Simulation summary

Calculations on Sr12Ga6Sn (Im-3) with r2SCAN meta-GGA yield a number of electrons per f.u. not assigned to any atom of 1.47.

With r2SCAN meta-GGA, we obtain for Sc2Pd2Si (C2/c) a number of electrons in occupied 3d states per Sc atom of 1.7, a centroid of the occupied Sc 3d PDOS (E_F = 0) of -2.16 eV, a number of electrons in occupied 4d states per Pd atom of 9.3, a centroid of the occupied Pd 4d PDOS (E_F = 0) of -3.75 eV, a number of electrons in occupied 3p states per Si atom of 3.3 and a centroid of the occupied Si 3p PDOS (E_F = 0) of -3.09 eV.

With r2SCAN meta-GGA, we obtain for W3Mo (Cmmm) a number of electrons in occupied 5d states per W atom of 4.9, a centroid of the occupied W 5d PDOS (E_F = 0) of -3.24 eV, a number of electrons in occupied 4d states per Mo atom of 5.2 and a centroid of the occupied Mo 4d PDOS (E_F = 0) of -3.07 eV.

Calculations on Ni2InGe (P21/m) with r2SCAN meta-GGA yield a perceptual lightness L* of 78, a colour parameter a* of 4, a CIE 1976 b* coordinate of 2 and a CIELAB chroma C* of 5.